DFT results

DFT (LDA) predicts that In3AsS3 (Cm, #8) (remark: doubtful: it includes the strain energy of another functional's geometry) has a ΔHf of -0.46 eV per atom.
rev-vdW-DF2 gives SnPtTa4Te12 (P-1, #2) a ΔHf of -0.28 eV per atom.
DFT-r2SCAN gives SrMgGe (Pnma, #62) a ΔHf of -0.63 eV per atom.
SevenNet-l3i5 (machine-learned potential) predicts that KBr3 (P-1, #2) has a ΔHf of -1.02 eV per atom.
DFT-r2SCAN gives In4P3As (I212121) a ΔHf of -0.38 eV per atom.
DFT (LDA) predicts that ordered Mg0.25Cd0.75Te (Pm-3m, #221) has a ΔHf of -0.39 eV per atom.
DFT-PBEsol predicts that MnFe5Co2 (Cmm2) has a ΔHf of 0.04 eV per atom.
DFT (LDA) gives FeCuO (P4/nmm, #129) (remark: not the ground state) a ΔHf of -0.64 eV per atom.
DFT (LDA) predicts that La4Co2Sn5 (C2/m) (remark: doubtful: it includes the strain energy of another functional's geometry) has a ΔHf of -0.65 eV per atom.
DFT-PBEsol predicts that HfSnS4 (P21/m, #11) (remark: doubtful: it includes the strain energy of another functional's geometry) has a ΔHf of -1.07 eV per atom.
r2SCAN+D3(BJ) predicts that K4Ba4Hg4BiSb3 (P-43m, #215) (remark: doubtful: it includes the strain energy of another functional's geometry) has a ΔHf of -0.80 eV per atom.
DFT-r2SCAN gives NiPd2Si4 (C2/m, #12) a ΔHf of -0.31 eV per atom.
DFT-r2SCAN predicts that CsRb2TaS2Se2 (Fmm2) has a ΔHf of -1.43 eV per atom.
mBEEF predicts that D019 MoIr3 (remark: doubtful: it includes the strain energy of another functional's geometry) has a ΔHf of -0.35 eV per atom.
SG4 gives In4PAs3 (R-3m) (remark: doubtful: it includes the strain energy of another functional's geometry) a ΔHf of -0.04 eV per atom.
BEEF-vdW predicts that Ru2IrCuAl2 (P4/mmm, #123) has a ΔHf of -0.39 eV per atom.